Simulation summary

- WTeSe/PtSSe van der Waals heterostructure: HSE06 with r²SCAN's spin-orbit shift calculated lower sheet's gap 2.11 eV, calculated upper sheet's gap 1.49 eV
- film of CrSb (0001) (P63/mmc) on Nb (111) (Im-3m), lattice match 3: r²SCAN+rVV10 work of separation 3.65 J/m², shortest distance across 2.55 Å, contact potential -0.328 eV
- film of BaSe3 (100) (P-421m) on Ag3PS4 (010) (Pmn21): r²SCAN+rVV10 work of separation 0.478 J/m², shortest distance across 2.65 Å, interface dipole -0.290 eV
- film of Rh (110) (Fm-3m) on W (110) (Im-3m): r²SCAN+rVV10 work of separation 5.58 J/m², shortest distance across 2.49 Å, contact potential -0.450 eV